At the r²SCAN level, WNi3Ga2 [P4/mmm, No. 123] shows a near-Fermi-level density of states (DOS, window half-width ≈ 0.2 eV) of 0.591 states/eV per atom, a ħω_p (directional average) of 5.694 eV, a Drude plasma frequency for light polarized in the basal plane of 6.102 eV, a c-axis Drude plasma frequency of 4.776 eV, an orientationally averaged ρλ figure of merit of 8.377 10⁻¹⁶ Ω m² and a ρ0λ within the basal plane of 7.072 10⁻¹⁶ Ω m².
According to SCAN, BaIrF6 [R-3m, No. 166] has a near-Fermi-level density of states (DOS, window half-width ≈ 0.2 eV) of 0.651 states/eV per atom, a spin polarization P close to the Fermi level of -100 % and a largest local magnetic moment (spin contribution) of 0.717 μ_B.
At the GGA-PBEsol level, MoTaW4 [Cmmm, No. 65] shows a near-Fermi-level density of states (DOS, window half-width ≈ 0.2 eV) of 0.400 states/eV per atom, a G_VRH of 139.2 GPa, a Young's modulus (Voigt–Reuss–Hill average) of 361.3 GPa, a ν (Hill average) of 0.297, a longitudinal wave speed cL in a polycrystal of 5.233 km/s and a transverse elastic wave velocity in the polycrystal of 2.811 km/s.
At the HSE06 level, Pt5Al [P4/mmm, No. 123] shows a near-Fermi-level density of states (DOS, window half-width ≈ 0.2 eV) of 0.760 states/eV per atom, a G_VRH of 48.92 GPa, a Young's modulus (Voigt–Reuss–Hill average) of 137.8 GPa, an elastic constant C11 of 393.4 GPa, an elastic constant C12 of 136.0 GPa and an elastic constant C13 of 219.2 GPa.
According to AM05, B2 CoAl [Pm-3m] (+2% biaxial strain in the (111) plane) has a near-Fermi-level density of states (DOS, window half-width ≈ 0.2 eV) of 0.530 states/eV per atom, a mean Fermi velocity ⟨vF⟩ of 2.969 10⁵ m/s, a ΔE vs. the undeformed cell of 12.09 meV/atom and a direction-averaged in-plane stress σip (positive for tension) of 8.365 GPa.
According to r2SCAN+SOC, Cu5Ag [F-43m, No. 216] has a near-Fermi-level density of states (DOS, window half-width ≈ 0.2 eV) of 0.310 states/eV per atom.
According to HSE06, Re2GaC [P63/mmc, No. 194] has a near-Fermi-level density of states (DOS, window half-width ≈ 0.2 eV) of 0.575 states/eV per atom.
At the GGA-PBEsol level, VCo [Cmmm, No. 65] shows a near-Fermi-level density of states (DOS, window half-width ≈ 0.2 eV) of 1.168 states/eV per atom, a mean Fermi velocity ⟨vF⟩ of 2.234 10⁵ m/s, a spin polarization P close to the Fermi level of -2.38 % and a largest local magnetic moment (spin contribution) of 0.185 μ_B.
According to HSE06, AgCuIn [I4mm, No. 107] (-1.5% (100) biaxial strain) has a near-Fermi-level density of states (DOS, window half-width ≈ 0.2 eV) of 0.209 states/eV per atom, a mean Fermi velocity ⟨vF⟩ of 13.47 10⁵ m/s, a ΔE vs. the undeformed cell of 1.694 meV/atom and a direction-averaged in-plane stress σip (positive for tension) of -1.321 GPa.
At the r2SCAN+rVV10 level, Ti2Al5 [C2/m, No. 12] shows a near-Fermi-level density of states (DOS, window half-width ≈ 0.2 eV) of 0.582 states/eV per atom.
According to GGA-PBEsol, LaInSi2 [P-3m1, No. 164] (-3% (11-20) biaxial strain) has a near-Fermi-level density of states (DOS, window half-width ≈ 0.2 eV) of 0.328 states/eV per atom, a ΔE vs. the undeformed cell of 16.75 meV/atom and a direction-averaged in-plane stress σip (positive for tension) of -3.908 GPa.
According to r2SCAN-L, CaZr2Ni2 [I4/mmm, No. 139] (with the lattice vectors of CaZr2Ir2) has a near-Fermi-level density of states (DOS, window half-width ≈ 0.2 eV) of 0.824 states/eV per atom.
At the WC level, Mn6N [P-31m, No. 162] (-0.8% (0001) biaxial strain) shows a near-Fermi-level density of states (DOS, window half-width ≈ 0.2 eV) of 1.063 states/eV per atom.
At the WC level, Lu2SbTe [P4/mmm, No. 123] shows a near-Fermi-level density of states (DOS, window half-width ≈ 0.2 eV) of 0.352 states/eV per atom and a mean Fermi velocity ⟨vF⟩ of 7.635 10⁵ m/s.
According to GGA-PBEsol, Mg4IrPtAl2 [P-6m2, No. 187] has a near-Fermi-level density of states (DOS, window half-width ≈ 0.2 eV) of 0.433 states/eV per atom, a G_VRH of 47.26 GPa, a Young's modulus (Voigt–Reuss–Hill average) of 122.1 GPa, an elastic constant C11 of 183.7 GPa, an elastic constant C12 of 92.15 GPa and an elastic constant C13 of 59.00 GPa.
According to LDA, Zr3TaN [Pm-3m, No. 221] has a near-Fermi-level density of states (DOS, window half-width ≈ 0.2 eV) of 0.581 states/eV per atom, a G_VRH of 88.73 GPa, a Young's modulus (Voigt–Reuss–Hill average) of 227.7 GPa, an elastic constant C11 of 278.2 GPa, an elastic constant C12 of 123.4 GPa and an elastic constant C44 of 97.22 GPa.
According to HSE06, YLuAl6 [P-6m2, No. 187] (remark: doubtful) has a near-Fermi-level density of states (DOS, window half-width ≈ 0.2 eV) of 0.265 states/eV per atom.
At the r2SCAN+SOC level, Ta2MoSi2 [P4/mbm, No. 127] shows a near-Fermi-level density of states (DOS, window half-width ≈ 0.2 eV) of 0.517 states/eV per atom.
At the AM05+SOC level, SrPdTe [P-6m2, No. 187] shows a near-Fermi-level density of states (DOS, window half-width ≈ 0.2 eV) of 0.201 states/eV per atom and a mean Fermi velocity ⟨vF⟩ of 3.637 10⁵ m/s.
According to HSE06, Ta2NbWC3 [R3m, No. 160] has a near-Fermi-level density of states (DOS, window half-width ≈ 0.2 eV) of 0.305 states/eV per atom.
At the LDA level, InAlZn2 [P4/mmm, No. 123] shows a near-Fermi-level density of states (DOS, window half-width ≈ 0.2 eV) of 0.328 states/eV per atom.
According to PBEsol+SOC, Ti4WZn3 [P4/mmm, No. 123] has a near-Fermi-level density of states (DOS, window half-width ≈ 0.2 eV) of 0.743 states/eV per atom.
At the LDA level, A15 V3Sb (remark: doubtful: the average over energy may be far from the value at the Fermi level itself, and can even change the other way) shows a near-Fermi-level density of states (DOS, window half-width ≈ 0.2 eV) of 0.673 states/eV per atom.
At the r²SCAN level, Zr4CN3 [Pm] shows a near-Fermi-level density of states (DOS, window half-width ≈ 0.2 eV) of 0.364 states/eV per atom.